{"compound": "Si36N22C28H54 model of a-SiCN:H at 39 at% H", "system": "reaction Si-CH3 + H2O → Si-OH + CH4 of one molecule with one Si-CH3 bond, single typical site: bond length 1.87 Å, Si under attack with 1 H and 3 C neighbors, departing C with 3 H and 1 Si neighbors at 105°, 113° and 114° to the bond", "method": "transition-state theory on r²SCAN+rVV10", "remark": "not checked against measurements; the glass is a bond-switching model; no tunnelling or back reaction", "pre-exponential factor including the ZPE term at 900 °C (log10 of the value in s⁻¹)": 11.8}
{"compound": "porous OSG (SiCOH) network of composition Si27C18O45H54 with three Si atoms for every two methyl groups", "system": "reaction Si-CH3 + H2O → Si-OH + CH4 of one molecule with one Si-CH3 bond, attack at the Si of one SiO3C1 unit, 1.84 Å bond taken as typical, leaving C attached to 3 H and 1 Si at 111°, 111° and 112° to this bond", "method": "transition-state theory on r²SCAN+rVV10", "remark": "not checked against measurements; the glass is a bond-switching model; no tunnelling or back reaction", "pre-exponential factor including the ZPE term at 25 °C (log10 of the value in s⁻¹)": 14.0, "log10 rate coefficient (s⁻¹, molecule already at the bond, 400 °C)": -2.8, "log10(r/s⁻¹) for the per-bond rate r at 400 °C and an equilibrium gas pressure of 1 bar": -8.7, "pre-exponential factor including the ZPE term at 400 °C (log10 of the value in s⁻¹)": 12.8, "log10 rate coefficient (s⁻¹, molecule already at the bond, 900 °C)": 3.5, "log10(r/s⁻¹) for the per-bond rate r at 900 °C and an equilibrium gas pressure of 1 bar": -2.8}